First-principles data

formula; space group; theory; result
MoSi2O6; C2/c; r²SCAN+U; "Curie temp. 17 K; T_ord (mean field) 35 K; paramagnetic Curie–Weiss temperature 35 K; spin-wave bandwidth 17 meV; spin-wave stiffness constant D 17 meV Å²; exchange stiffness 0.12 pJ/m"
Fe2Rh5Al; Pbam; r²SCAN; "Fe 3d partial density of states at the Fermi level per eV per Fe atom 0.27; Rh 4d partial density of states at the Fermi level per eV per Rh atom 0.72; Al 3p partial density of states at the Fermi level per eV per Al atom 0.13"
KBiNiBr6; P312; r²SCAN+U+rVV10 shifted to the HSE06 gap; "direct optical absorption onset E_onset at 1 μm⁻¹ 3.85 eV; computed energy difference ΔE (absorption onset minus band gap) 0.38 eV; direct optical absorption onset E_onset at 10 μm⁻¹ 4.62 eV; direct optical absorption coefficient α at λ = 589 nm 0.00 per μm; theoretical maximum power conversion efficiency of a 0.5 μm thick solar cell from direct absorption 0.5 %"
double perovskite La2CuRhO6; -; r²SCAN; heat of formation -2.33 eV per atom
La3Cu4Au2; C2/m; r²SCAN; bulk modulus 78 GPa
La3Pt8Au; R3m; r²SCAN; "mean atoms-in-molecules (AIM) basin volume for La 19.1 Å3; mean atoms-in-molecules (AIM) basin volume for Pt 19.2 Å3; mean atoms-in-molecules (AIM) basin volume for Au 21.4 Å3"
C17H15NO3; P-1; r²SCAN+rVV10; mean atomic volume 9.2 Å³ per atom
Ru2RhGa3; Cmmm; r²SCAN; "reflectance trough wavelength 650 nm; reflectance R(λ_dip) 35 %"
TlZnRuF6; Imma; r²SCAN shifted to the HSE06 gap; "a-axis refractive index at 589 nm 1.68; refractive index at 589 nm for light polarized along b 1.73; c-axis refractive index at 589 nm 1.67"
Sc8PTe4S3; R-3m; r²SCAN; mean atomic volume 21.4 Å³ per atom
LaNiRhIn2; P4/nmm; r²SCAN; "minimum Ni–In interatomic distance 2.49 Å; minimum Rh–In interatomic distance 2.66 Å; minimum La–Rh interatomic distance 3.28 Å"
Li2BaSiS4; I-42m; HSE06; "computed min. direct gap 3.71 eV; computed band gap with SOC 3.71 eV"
YSc5P6; C2/m; r²SCAN; "mean atoms-in-molecules (AIM) basin volume for Y 14.2 Å3; mean atoms-in-molecules (AIM) basin volume for Sc 10.7 Å3; mean atoms-in-molecules (AIM) basin volume for P 27.7 Å3"
C18H16N2PtS2; Cc; r²SCAN+rVV10; atomisation energy per atom including spin-orbit effects 5.09 eV per atom
Li2Ac3OsO9; P-3m1; r²SCAN; "size of the spin moment per osmium atom with spin-orbit interaction included 0.46 Bohr magnetons; total spin magnetic moment with spin-orbit coupling 0.95 μB per formula unit"
copper germanium sulphide; Cmc21; r²SCAN; "C44 27.9 GPa; C55 32.0 GPa; C66 35.7 GPa"
Ti3Ta2Ge3; P63/mcm; r²SCAN; computed band gap with SOC 0.00 eV
Zr5MoN6; C2/m; r²SCAN; "mean atoms-in-molecules (AIM) basin volume for Zr 11.0 Å3; mean atoms-in-molecules (AIM) basin volume for Mo 13.7 Å3; mean atoms-in-molecules (AIM) basin volume for N 12.0 Å3"
Ru2MoGe; P4/mmm; r²SCAN; "mean atoms-in-molecules (AIM) basin volume for Ru 15.3 Å3; mean atoms-in-molecules (AIM) basin volume for Mo 13.9 Å3; mean atoms-in-molecules (AIM) basin volume for Ge 11.4 Å3"
CsBiMgF6; Imma; r²SCAN; "cesium 5p occupation number per atom 6.0; occupied Cs 5p band center relative to the valence band maximum -5.90 eV; bismuth 6s occupation number per atom 1.9; occupied Bi 6s band center relative to the valence band maximum -7.31 eV; bismuth 6p occupation number per atom 0.9; occupied Bi 6p band center relative to the valence band maximum -4.11 eV"
Ca2Cu4ZnGe3; P-4m2; r²SCAN; "ε1 at 633 nm -9.2; ε″(633 nm) 11"
C6H4N2O7U; P212121; r²SCAN+rVV10; "m*h,b 5.2 m0; hole effective mass along c 18 m0"
K10SrSi12; I-43m; r²SCAN shifted to the HSE06 gap; "long-wavelength refractive index 2.98; electronic contribution to the dielectric constant 8.89; refractive index n (λ = 589 nm) 4.00; direct optical absorption onset E_onset at 1 μm⁻¹ 1.79 eV; computed energy difference ΔE (absorption onset minus band gap) 0.12 eV; direct optical absorption onset E_onset at 10 μm⁻¹ 1.97 eV"
BaAuGa; P213; r²SCAN; heat of formation -0.74 eV per atom
CsRhF4; P-1; r²SCAN; heat of formation -2.28 eV per atom
Hf8Rh2O; C2/m; r²SCAN; worst-axis ρ0λ 39.2 ×10⁻¹⁶ Ω m²
CuSbSe; Pnma; r²SCAN; computed energy band gap 0.00 eV
CaLa2FeO6; P-1; r²SCAN+U; "La quadrupolar coupling constant CQ (absolute value) 60.6 MHz; max. NQR freq. (La) 13.0 MHz; Vzz at the Fe nucleus 16.4 ×10²¹ V/m²; ηQ(Fe) 0.64"
TlSrGeCl5; C2/c; r²SCAN+rVV10; "thallium 6s occupation number per atom 2.0; occupied Tl 6s band center relative to the valence band maximum -3.24 eV; thallium 6p occupation number per atom 0.7; germanium 4s occupation number per atom 1.9; occupied Ge 4s band center relative to the valence band maximum -5.50 eV; germanium 4p occupation number per atom 1.6"
Ba3Sc(CO3)F7; Cmcm; r²SCAN; "modulus of elasticity in shear 22.5 GPa; elastic modulus (E) 60.4 GPa; ν 0.34; calculated density 4.68 g/cm3; hydrostatic bulk modulus 62.7 GPa; elastic anisotropy (universal index) 1.2"
Ti2V4O9; P-3c1; r²SCAN+U; net magnetic moment μ 0.00 μB/atom
Cs3RbV2O7; C2/m; r²SCAN; energy spacing of the two uppermost valence bands 0.00 eV